Simulation summary

With r2SCAN, we obtain for O9Pb3Ti2Zr [Pmm2] (remark: doubtful) a directional harmonic mean hole mass ⟨1/mh*⟩⁻¹ of 0.546 m_0.

With PBE+D3(BJ), we obtain for MgCdZn2O4 [P1] (P1 order with 73% unlike pairs) (remark: doubtful: it includes the strain energy of another functional's geometry) an energy per atom referenced to the Cm atomic arrangement of -10.64 meV atom⁻¹.

Calculations on tin disulfide (SnS2) [Fd-3m] (+1.6% [111] uniaxial strain, lateral dimensions fixed) with PBEsol yield an electron band mass of 0.40 m_0.

With PBEsol, we obtain for a sheet of HfZrSe2Te2 (-1.5% biaxial strain in its plane) an average nearest-neighbour interatomic distance of 2.712 Å, a thickness t measured between outermost atomic centres of 3.430 Å, a minimum first-shell coordination distance d_min of Te of 2.875 Å and a d_max from Te to its first coordination shell of 2.891 Å.

Calculations on tungsten carbide (WC) [Fm-3m] (under biaxial strain of -1% in the (110) plane) with PBE (remark: without LO-TO splitting) yield a highest phonon wavenumber at q = 0 (without LO–TO splitting) of 449 1/cm.

With PET-OMat-S (machine-learned potential), we obtain for Cd3HgS3Se [P3m1] an E_f of -0.51 eV atom⁻¹.

With PBE, we obtain for zinc-blende AlP [F-43m] (+1.6% biaxial strain in the (110) plane, other dimensions held) a directional harmonic mean hole mass ⟨1/mh*⟩⁻¹ of 0.337 m_0, a strain-induced change in total energy of 6.359 meV atom⁻¹ and an average in-plane stress (σxx + σyy)/2 (tensile > 0) of 3.023 GPa.

Calculations on Ge2N4Si [I-42d] with WC (remark: doubtful: it includes the strain energy of another functional's geometry) yield an E_f of -0.54 eV atom⁻¹.

With PBEsol, we obtain for ThNi2Ge2 [I4/mmm] (remark: without LO-TO splitting) a highest phonon wavenumber at q = 0 (without LO–TO splitting) of 258 1/cm.

Calculations on Al2InN3 [Cm] (biaxially strained by +2.4% in the (010) plane, cell otherwise fixed) with PBE0@PBE yield a theoretical minimum vertical band gap of 3.143 eV.

With PBE, we obtain for As2PbSi [R3m] a DOS near EF (about ±0.2 eV) of 0.168 states/eV per atom and an average vF of 3.593 10⁵ m/s.

Calculations on GeSi3 [P3m1] (-1.2% biaxial strain in the (0001) plane) with Tersoff (force field) yield a mean atomic volume of 20.3 Å³ per atom.